First-principles data

Cu3Mn3S8 [R-3m] / DFT (r2SCAN) / magnetization M: 0.58 Bohr magnetons per atom
monoclinic Na4 Pd1 S8 Ti3 [Pm, No. 6] / DFT (r2SCAN) / magnetization M: 0.08 Bohr magnetons per atom
VRh4Al5 [P4/mmm] / DFT (r2SCAN) / magnetization M: 0.00 Bohr magnetons per atom
CsRbNiI4 [P21/m] / r2SCAN+U+rVV10 / magnetization M: 0.00 Bohr magnetons per atom
monoclinic Ac2 Ce1 Ni1 O6 [C2/m, No. 12] / r2SCAN+U / magnetization M: 0.00 Bohr magnetons per atom
trigonal Eu1 O6 Pd1 Sb1 [P-31c, No. 163] / DFT (r2SCAN) / magnetization M: 0.67 Bohr magnetons per atom
orthorhombic Ag1 Bi1 Cu1 O4 [Imma, No. 74] / r2SCAN+U / magnetization M: 0.14 Bohr magnetons per atom
Y5In2O [Pnma] / DFT (r2SCAN) / magnetization M: 0.13 Bohr magnetons per atom
hexagonal Ce1 H2 I4 Pu1 [P-6m2, No. 187] / r2SCAN+rVV10 / magnetization M: 0.00 Bohr magnetons per atom
tetragonal Au1 Mg3 Y4 [P4/mmm, No. 123] / DFT (r2SCAN) / magnetization M: 0.08 Bohr magnetons per atom
Mn2Pt6B [Fm-3m] / DFT (r2SCAN) / magnetization M: 1.08 Bohr magnetons per atom
orthorhombic Cu17 Mg7 O24 [Pmm2, No. 25] / r2SCAN+U / magnetization M: 0.02 Bohr magnetons per atom
tetragonal Cr1 Nb1 Pt6 [P4/mmm, No. 123] / DFT (r2SCAN) / magnetization M: 0.46 Bohr magnetons per atom
tetragonal Co2 K2 Na4 O5 [P4_2/mnm, No. 136] / r2SCAN+U / magnetization M: 0.00 Bohr magnetons per atom
MnPd5Zn2 [I4/mmm] / DFT (r2SCAN) / magnetization M: 0.00 Bohr magnetons per atom
monoclinic Ba2 H6 Mn1 O6 [P2_1/c, No. 14] / r2SCAN+U / magnetization M: 0.00 Bohr magnetons per atom